Simulation summary

Sc5Rh4Sn (space group P4/mmm), neutral Rh-on-Sc antisite defect (site 3 of 3), simulation box of 40 atoms / r2SCAN / density of states within about 0.4 eV of the Fermi level 0.430 states/eV per atom
ScHf2B6 (space group P-31m) / LDA / density of states within about 0.4 eV of the Fermi level 0.172 states/eV per atom
BaYCo2O5 (space group P4/mmm) / r2SCAN / density of states within about 0.4 eV of the Fermi level 0.555 states/eV per atom / spin polarisation near the Fermi level -68.75 % / largest spin moment on one atom 2.453 μB
MgVCo2 (space group P4/mmm), neutral Co-on-V antisite, 32-atom cell / PBEsol / density of states within about 0.4 eV of the Fermi level 0.900 states/eV per atom / spin polarisation near the Fermi level -3.97 % / net spin moment of the cell 7.995 μB / largest spin moment on one atom 1.265 μB
manganese aluminum (space group Pm-3m), substitutional Nb impurity at the Al site, on 1 of 16 sublattice sites / PBEsol / density of states within about 0.4 eV of the Fermi level 0.933 states/eV per atom / spin polarisation near the Fermi level -75.71 % / largest spin moment on one atom 1.928 μB
TaPdTe5 (space group Cmcm) / HSE06+D3(BJ) / density of states within about 0.4 eV of the Fermi level 0.241 states/eV per atom
CaMg5Y4 (space group P4/mmm), neutral Y-site vacancy (8-fold site), simulation box of 40 atoms / LDA / density of states within about 0.4 eV of the Fermi level 1.001 states/eV per atom
PdPtSb2 (space group P-3m1) / mBEEF / density of states within about 0.4 eV of the Fermi level 0.494 states/eV per atom
Sc3RuAg2 (space group P4/mmm), neutral Sc-site vacancy (14-fold site), simulation box of 24 atoms / PBEsol / density of states within about 0.4 eV of the Fermi level 0.629 states/eV per atom
CaLaRh2Sn4 (space group P-1) / HSE06 / density of states within about 0.4 eV of the Fermi level 0.312 states/eV per atom / energy of mixing from CaRhSn2 and LaRhSn2 in the Cmcm structure 0.897 meV/atom
MgPt7 (space group Fm-3m) / OFR2 / density of states within about 0.4 eV of the Fermi level 1.028 states/eV per atom
Ti5Ge2Bi (space group Fmmm), substitutional As impurity at the Ge site, on 1 of 8 sublattice sites / PBEsol / density of states within about 0.4 eV of the Fermi level 0.984 states/eV per atom
Cu3Sn (space group P63/mmc), substitutional Pt impurity at the Cu site, dopant: Pt, 16.7% / LAK / density of states within about 0.4 eV of the Fermi level 0.327 states/eV per atom
Au14AgAl (space group P4/mmm), neutral Au-site vacancy (site 4 of 5), simulation box of 32 atoms / PBEsol / density of states within about 0.4 eV of the Fermi level 0.303 states/eV per atom
Ta3Nb3As2P4 (space group Imm2), neutral P-site vacancy (site 1 of 4), simulation box of 48 atoms / PBEsol / density of states within about 0.4 eV of the Fermi level 0.291 states/eV per atom
TiNbCSn (space group P-3m1), neutral Ti-on-Nb antisite defect, simulation box of 32 atoms / HSE06 / density of states within about 0.4 eV of the Fermi level 0.387 states/eV per atom
A15 Ti3Pt, substitutional Ge impurity at the Ti site, on 1 of 24 sublattice sites / SOGGA / density of states within about 0.4 eV of the Fermi level 1.159 states/eV per atom
B2 RhIn, substitutional Zr impurity at the In site, dopant: Zr, 3.7% / HSE06 / density of states within about 0.4 eV of the Fermi level 0.406 states/eV per atom
ScIr2In (space group Fm-3m) / HSE06 / density of states within about 0.4 eV of the Fermi level 0.167 states/eV per atom
Ti6BP2 (space group P-62m) / r2SCAN+D3(BJ)-ATM / density of states within about 0.4 eV of the Fermi level 0.411 states/eV per atom
Mg5Au3 (space group P63/mcm), substitutional Cd impurity at the Mg site (8-fold site), on 1 of 20 sublattice sites / HSE12 (remark: doubtful) / density of states within about 0.4 eV of the Fermi level 0.274 states/eV per atom
Ag2TeS (space group Cmc21), neutral Ag vacancy (next to 2 S), 32-atom cell / PBEsol / density of states within about 0.4 eV of the Fermi level 0.168 states/eV per atom
CdI2-type titanium ditelluride / v2-sregTM / density of states within about 0.4 eV of the Fermi level 0.501 states/eV per atom
Y3Si2 (space group P4/mbm), Gd substituting for Y (4-fold site), 1 in 18 / HISS / density of states within about 0.4 eV of the Fermi level 0.507 states/eV per atom / spin polarisation near the Fermi level 19.86 % / net spin moment of the cell 11.69 μB / largest spin moment on one atom 7.368 μB
Pd5AgP (space group P4/mmm) / rMS-RPBEl / density of states within about 0.4 eV of the Fermi level 0.571 states/eV per atom
Ba2CaAu (space group P4mm), substitutional Sr impurity at the Ba site (9-fold site), on 1 of 16 sublattice sites / PBEsol / density of states within about 0.4 eV of the Fermi level 1.019 states/eV per atom
TiTaV2O6 (space group R3), neutral Ti-on-vanadium antisite defect (site 2 of 2), simulation box of 40 atoms / r2SCAN (remark: doubtful) / density of states within about 0.4 eV of the Fermi level 0.305 states/eV per atom / spin polarisation near the Fermi level -36.52 % / net spin moment of the cell 15 μB / largest spin moment on one atom 2.164 μB
Cu3Au-type CrPt3, substitutional Cu impurity at the Cr site, on 1 of 8 sublattice sites / PBEsol / density of states within about 0.4 eV of the Fermi level 1.085 states/eV per atom / spin polarisation near the Fermi level 53.98 % / largest spin moment on one atom 2.664 μB
Au2CuZn4 (space group R-3m) / PBEsol (remark: doubtful) / density of states within about 0.4 eV of the Fermi level 0.253 states/eV per atom
In2Ga2N3As (space group R3m) / MS0 / density of states within about 0.4 eV of the Fermi level 0.068 states/eV per atom
Y8PtSe3S4 (space group R-3m) / optB88-vdW / density of states within about 0.4 eV of the Fermi level 0.471 states/eV per atom
Ti3Nb13 (space group Amm2) / PBEsol / density of states within about 0.4 eV of the Fermi level 1.485 states/eV per atom / shear modulus (Hill average) 30.31 GPa / Young's modulus (Hill average) 85.71 GPa / Poisson's ratio (Hill average) 0.414